Computed values

compound  system  method  remark  result
bare buckled-dimer Ge(100)-p(2×2) + F (9.4 nm⁻²)  recoil ejection of F from the surface, kick along the outward normal to the F atom, which has 1 F-Ge bond to the surface and is outermost, 1.28 nm² cell at 0 K  r2SCAN  this method missed its lab check on differences between elements' cohesive energies  vertical dissociation energy for removing a neutral fluorine atom at fixed geometry 4.95 eV
bare HfN(100)  recoil ejection of Hf from the surface, kick along the outward normal to the Hf atom, which has 5 Hf-N bonds to the surface and lies 0.14 Å below the highest atom, 0.82 nm² cell at 0 K  PBEsol on r²SCAN geometries  not checked against measurements  vertical dissociation energy for removing a neutral hafnium atom at fixed geometry 10.74 eV
HF-modified a-HfO2 (0.8 HF per nm² added to the bare surface)  recoil ejection of HfF from the surface, kick along the outward normal to the group HfF as a whole, which has 5 Hf-O bonds to the surface and whose Hf lies 2.00 Å below the highest atom, 1.19 nm² cell at 0 K  PBEsol on r²SCAN geometries  not checked against measurements; a learned potential made the glass  E_removal (neutral HfF to infinite separation, unrelaxed) 18.96 eV
1L MoS2 + 5.7 O nm⁻²  recoil ejection of S from the surface, kick along the outward normal to the S atom, which has 2 S-Mo and 1 S-S bonds to the surface and lies 4.55 Å below the highest atom, 1.40 nm² cell at 0 K  r²SCAN+rVV10 on r²SCAN geometries  not checked against measurements  vertical dissociation energy for removing a neutral sulfur atom at fixed geometry 5.16 eV
Si0.5Ge0.5(100)-(2×1), with one H on each dimer atom, then modified (added HF: 3.3 per nm²)  recoil ejection of SiHF from the surface, kick along the outward normal to the group SiHF as a whole, which has 2 Si-Ge bonds to the surface and whose Si lies 3.13 Å below the highest atom, 1.22 nm² cell at 0 K  RPBE on r²SCAN geometries  not checked against measurements  E_removal (neutral SiHF to infinite separation, unrelaxed) 3.25 eV
bare buckled-dimer Si(100)-p(2×2) + H (1.7 nm⁻²)  recoil ejection of SiH from the surface, kick along the outward normal to the group SiH as a whole, which has 3 Si-Si bonds to the surface and whose Si lies 1.38 Å below the highest atom, 1.18 nm² cell at 0 K  PBEsol on r²SCAN geometries  the same calculation in r2SCAN missed its lab check on differences between elements' cohesive energies  E_removal (neutral SiH to infinite separation, unrelaxed) 6.86 eV
(100) surface of TiN, initially bare, where 5.6 N per nm² are each replaced by 3 Cl  recoil ejection of TiCl3 from the surface, kick along the outward normal to the group TiCl3 as a whole, which has 2 Ti-Cl bonds to the surface and whose Ti lies 1.39 Å below the highest atom, 0.71 nm² cell at 0 K  RPBE on r²SCAN geometries  not checked against measurements  E_removal (neutral TiCl3 to infinite separation, unrelaxed) 2.15 eV
initially bare amorphous InGaZnO4, then modified (O replaced by 2 F: 7.7 per nm²)  recoil ejection of ZnF from the surface, kick along the outward normal to the group ZnF as a whole with ligands that it shared with its neighbours, which has 1 Zn-O, 3 Zn-F and 1 F-Ga bonds to the surface and whose Zn lies 1.01 Å below the highest atom, 1.16 nm² cell at 0 K  PBEsol on r²SCAN geometries  not checked against measurements; a learned potential made the glass  E_removal (neutral ZnF to infinite separation, unrelaxed) 8.35 eV
fluorinated α-Al2O3(0001), with 15.3 bridging F per nm²  recoil ejection of F from the surface, kick 25° from the outward normal at a random open azimuth to the F atom, which has 2 F-Al bonds to the surface and is outermost, 1.37 nm² cell at 0 K  r²SCAN+rVV10 on r²SCAN geometries  not checked against measurements  vertical dissociation energy for removing a neutral fluorine atom at fixed geometry 7.93 eV
bare rutile TiO2(110)  recoil ejection of O from the surface, kick along the outward normal to the O atom, which has 2 O-Ti bonds to the surface and is outermost, 1.15 nm² cell at 0 K  r2SCAN  not checked against measurements  vertical dissociation energy for removing a neutral oxygen atom at fixed geometry 8.17 eV
initially bare Cu(111), then modified (added H: 6.1 per nm²)  recoil ejection of CuH from the surface, kick along the outward normal to the group CuH as a whole with ligands that it shared with its neighbours, which has 9 Cu-Cu, 1 Cu-H and 2 H-Cu bonds to the surface and whose Cu lies 0.94 Å below the highest atom, 0.66 nm² cell at 0 K  r²SCAN+rVV10 on r²SCAN geometries  the same calculation in r2SCAN missed its lab check on differences between elements' cohesive energies  E_removal (neutral CuH to infinite separation, unrelaxed) 5.30 eV
Pt(111), with a quarter layer of O in fcc hollows (2×2)  recoil ejection of O from the surface, kick along the outward normal to the O atom, which has 3 O-Pt bonds to the surface and is outermost, 1.07 nm² cell at 0 K  PBEsol on r²SCAN geometries  the same calculation in r2SCAN missed its lab check on differences between elements' cohesive energies  vertical dissociation energy for removing a neutral oxygen atom at fixed geometry 5.00 eV